Calculated properties

single tungsten adatom on a bare AlN(10-10) surface | transition-state theory on PBEsol with r2SCAN+rVV10's prefactor (remark: the same calculation in r2SCAN+rVV10 missed its lab check on barriers; assumes that the spin changes freely along the path; the prefactor is assumed, and may be tenfold off) | jump rate per path in the next-easiest direction after the easiest at 25 °C: 7.5e-35 s⁻¹ | jump rate per path in the next-easiest direction after the easiest at 100 °C: 1.8e-25 s⁻¹ | jump rate per path in the next-easiest direction after the easiest at 250 °C: 8.7e-15 s⁻¹ | jump rate per path in the next-easiest direction after the easiest at 400 °C: 7.3e-09 s⁻¹
one Mo atom adsorbed on the Cu(110) slab with an applied equibiaxial tensile strain of 1.5% | transition-state theory on RPBE with r2SCAN+rVV10's prefactor (remark: not checked against measurements; the adatom is metastable, as it's lower once it enters or rearranges the surface) | jump rate per path in the next-easiest direction after the easiest at 25 °C: 5.2e-09 s⁻¹ | jump rate per path in the next-easiest direction after the easiest at 100 °C: 7.7e-05 s⁻¹ | jump rate per path in the next-easiest direction after the easiest at 250 °C: 4.5 s⁻¹ | jump rate per path in the next-easiest direction after the easiest at 400 °C: 1900 s⁻¹
a single C adatom on bare GaN(10-10) | transition-state theory on r2SCAN+rVV10 (remark: this method missed its lab check on barriers; the adatom is metastable, as it's lower once it enters or rearranges the surface) | jump rate per path in the next-easiest direction after the easiest at 25 °C: 6.5e-37 s⁻¹ | jump rate per path in the next-easiest direction after the easiest at 100 °C: 4.5e-27 s⁻¹ | jump rate per path in the next-easiest direction after the easiest at 250 °C: 7.6e-16 s⁻¹ | jump rate per path in the next-easiest direction after the easiest at 400 °C: 1.3e-09 s⁻¹
isolated Rh adatom on O-covered W(110) (0.5 ML O in threefold hollows, 2×1 structure) | transition-state theory on r2SCAN+rVV10 (remark: this method missed its lab check on barriers; the adatom is metastable, as it's lower once it enters or rearranges the surface; the prefactor is assumed, and may be tenfold off) | jump rate per path in the next-easiest direction after the easiest at 25 °C: 1.5e-17 s⁻¹ | jump rate per path in the next-easiest direction after the easiest at 100 °C: 1.2e-11 s⁻¹ | jump rate per path in the next-easiest direction after the easiest at 250 °C: 5.8e-05 s⁻¹ | jump rate per path in the next-easiest direction after the easiest at 400 °C: 0.30 s⁻¹